Computed values

Sr(HSO4)2·H2O (C2) | an optimally tuned hybrid (PBE-based) | SR exact-exchange weight from optimal tuning 38.0 % | Wannier spread Ω of the orbital used for tuning 1.64 Å²
BaHg(CO3)2 (P2_1/c) | an optimally tuned hybrid (PBE-based) | SR exact-exchange weight from optimal tuning 34.4 % | Wannier spread Ω of the orbital used for tuning 1.78 Å²
K4WO4Te (Pm) | an optimally tuned hybrid (PBE-based) | SR exact-exchange weight from optimal tuning 41.9 % | Wannier spread Ω of the orbital used for tuning 3.32 Å²
Cs2NaTlF6 (Fm-3m) | an optimally tuned hybrid (PBE-based) | SR exact-exchange weight from optimal tuning 36.8 % | Wannier spread Ω of the orbital used for tuning 5.20 Å²
TlAsF6 (R-3) | an optimally tuned hybrid (PBE-based) | SR exact-exchange weight from optimal tuning 65.5 % | Wannier spread Ω of the orbital used for tuning 2.07 Å²
CuTeSeBr (P21/c) | an optimally tuned hybrid (PBE-based) | SR exact-exchange weight from optimal tuning 26.8 % | Wannier spread Ω of the orbital used for tuning 0.62 Å²
Lu2HgF8 (Cm) | an optimally tuned hybrid (PBE-based) | SR exact-exchange weight from optimal tuning 41.6 % | Wannier spread Ω of the orbital used for tuning 0.60 Å²
NaZnP (P4/nmm) | an optimally tuned hybrid (PBE-based) | SR exact-exchange weight from optimal tuning 21.6 % | Wannier spread Ω of the orbital used for tuning 3.87 Å²
BaAl2S4 (Ama2) | an optimally tuned hybrid (PBE-based) | SR exact-exchange weight from optimal tuning 36.8 % | Wannier spread Ω of the orbital used for tuning 2.16 Å²
wolframite InTaO4 (P2/c) | an optimally tuned hybrid (PBE-based) | SR exact-exchange weight from optimal tuning 23.9 % | Wannier spread Ω of the orbital used for tuning 1.05 Å²
TlAuF4 (P4/mbm) | an optimally tuned hybrid (PBE-based) | SR exact-exchange weight from optimal tuning 60.0 % | Wannier spread Ω of the orbital used for tuning 2.02 Å²
CsCl-type TlBr (Pm-3m) | an optimally tuned hybrid (PBE-based) | SR exact-exchange weight from optimal tuning 35.3 % | Wannier spread Ω of the orbital used for tuning 2.16 Å²
ordered Rb1.5Li0.5BeF4 (P-3m1) | an optimally tuned hybrid (PBE-based) | SR exact-exchange weight from optimal tuning 47.5 % | Wannier spread Ω of the orbital used for tuning 0.65 Å²
PbHfO3 (R3c) | an optimally tuned hybrid (PBE-based) | SR exact-exchange weight from optimal tuning 21.3 % | Wannier spread Ω of the orbital used for tuning 2.38 Å²
vacancy-ordered double perovskite K2PdCl6 (Fm-3m) | an optimally tuned hybrid (PBE-based) | SR exact-exchange weight from optimal tuning 36.3 % | Wannier spread Ω of the orbital used for tuning 2.68 Å²
NaInS2 (R-3m) | an optimally tuned hybrid (PBE-based) | SR exact-exchange weight from optimal tuning 25.3 % | Wannier spread Ω of the orbital used for tuning 2.45 Å²
Li2TiGeO5 (P-1) | an optimally tuned hybrid (PBE-based) | SR exact-exchange weight from optimal tuning 23.4 % | Wannier spread Ω of the orbital used for tuning 1.10 Å²
CsNaTe (P4/nmm) | an optimally tuned hybrid (PBE-based) | SR exact-exchange weight from optimal tuning 44.9 % | Wannier spread Ω of the orbital used for tuning 3.51 Å²
cadmium thiogallate (CdGa2S4) | an optimally tuned hybrid (PBE-based) | SR exact-exchange weight from optimal tuning 29.3 % | Wannier spread Ω of the orbital used for tuning 2.53 Å²
Rb2Pd3S4 (Fmmm) | an optimally tuned hybrid (PBE-based) | SR exact-exchange weight from optimal tuning 19.3 % | Wannier spread Ω of the orbital used for tuning 1.20 Å²
YI3 (P6_3/mmc) | an optimally tuned hybrid (PBE-based) | SR exact-exchange weight from optimal tuning 45.2 % | Wannier spread Ω of the orbital used for tuning 2.38 Å²
Rb2KYBr6 (P2_1/c) | an optimally tuned hybrid (PBE-based) | SR exact-exchange weight from optimal tuning 51.1 % | Wannier spread Ω of the orbital used for tuning 1.76 Å²
SrHg(CO3)2 (P21/c) | an optimally tuned hybrid (PBE-based) | SR exact-exchange weight from optimal tuning 34.2 % | Wannier spread Ω of the orbital used for tuning 1.79 Å²
Lu2CdTe4 (Fd-3m) | an optimally tuned hybrid (PBE-based) | SR exact-exchange weight from optimal tuning 39.3 % | Wannier spread Ω of the orbital used for tuning 3.17 Å²
CsPF6 (Pa-3) | an optimally tuned hybrid (PBE-based) | SR exact-exchange weight from optimal tuning 54.1 % | Wannier spread Ω of the orbital used for tuning 3.04 Å²
vacancy-ordered double perovskite Cs2PdBr6 (Fm-3m) | an optimally tuned hybrid (PBE-based) | SR exact-exchange weight from optimal tuning 37.0 % | Wannier spread Ω of the orbital used for tuning 3.42 Å²
CsRbBr2 (Fm-3m) | an optimally tuned hybrid (PBE-based) | SR exact-exchange weight from optimal tuning 49.0 % | Wannier spread Ω of the orbital used for tuning 2.09 Å²
N3S4Br (P2_1/m) | an optimally tuned hybrid (PBE-based) | SR exact-exchange weight from optimal tuning 44.9 % | Wannier spread Ω of the orbital used for tuning 2.28 Å²
Ba2CdH6 (I4/mmm) | an optimally tuned hybrid (PBE-based) | SR exact-exchange weight from optimal tuning 33.6 % | Wannier spread Ω of the orbital used for tuning 2.45 Å²
ordered Ga0.25Al0.75N (Pmn2_1) | an optimally tuned hybrid (PBE-based) | SR exact-exchange weight from optimal tuning 28.2 % | Wannier spread Ω of the orbital used for tuning 1.32 Å²
Na4Al3Ge3O12Br (P-43n) | an optimally tuned hybrid (PBE-based) | SR exact-exchange weight from optimal tuning 59.5 % | Wannier spread Ω of the orbital used for tuning 1.69 Å²
BaHPO4·H2O (P2_1) | an optimally tuned hybrid (PBE-based) | SR exact-exchange weight from optimal tuning 35.3 % | Wannier spread Ω of the orbital used for tuning 1.15 Å²